Simulation summary

formula; space group; system; functional; result
cubic CoPtAs; F-43m; -; rSCAN; "density of states within about 0.2 eV of the Fermi level 0.566 states/eV per atom; mean Fermi velocity 5.817 10⁵ m/s; spin polarisation near the Fermi level 8.33 %; largest spin moment on one atom 1.142 μB"
orthorhombic TiNbSi4; F222; -2.4% strain applied along the [010] axis; SCAN; density of states within about 0.2 eV of the Fermi level 0.242 states/eV per atom